Simulation summary

HSE06+D3 gives ZrGeTe4 (Cmc21) a net magnetic moment μ of 0.00 μ_B/atom. r2SCAN meta-GGA predicts that CaPb₁₆Zn₃Ti₄Nb₈O₄₈ (No. 8) has a net magnetic moment μ of 0.00 μ_B/atom. r2SCAN+rVV10 gives triclinic nickel metavanadate a net magnetic moment μ of 0.00 μ_B/atom. r2SCAN meta-GGA gives Tb₇CoI₁₂ (No. 148) (remark: 4f moments left out) a net magnetic moment μ of 0.00 μ_B/atom.